Computed values

When a surface Ga atom (bonded to H and 3 O; 0.1 Å above the adsorbate-free surface's top heavy atom) beside reacted GeH4 (split into GeH3 (on O) and H (on Ga)) on β-Ga2O3 (010) surface without adsorbates (surface concentration Γ = 0.73 nm⁻²) is calculated with r2SCAN ΔSCF on r2SCAN+rVV10 geometries (remark: its lab check passed, but had no case like this; the surface is metastable, as it has a lower form; other products may be lower), the core-level Ga 2p3/2 binding-energy shift (relative to the substrate's own line) is -0.05 eV, the initial-state part of the Ga 2p3/2 shift (relative to the substrate's own line) is 0.03 eV and the final-state (screening) part of the Ga 2p3/2 shift (relative to the substrate's own line) is -0.08 eV. We ran HSE06 ΔSCF on r2SCAN+rVV10 geometries on a surface Ga atom (bonded to H and 3 N; 0.1 Å above the adsorbate-free surface's top heavy atom) beside reacted SiH3(NiPr2) (split into C6H16NSi (on Ga and N) and H (on Ga)) on clean GaN(10-10) (surface concentration Γ = 1.01 nm⁻²) (remark: its lab check passed, but had no case like this; other products may be lower) and found that its core-level Ga 2p3/2 binding-energy shift (relative to the substrate's own line) is 0.47 eV.